rev-vdW-DF2 predicts that adsorbed SiCl(CH3)3 on the bare (100) facet of TaC (coverage 0.78 per nm², intact) (remark: at best metastable, as a reacted form is lower in r2SCAN+rVV10) has a shortest adsorbate–surface Cl–Ta distance of 2.83 Å.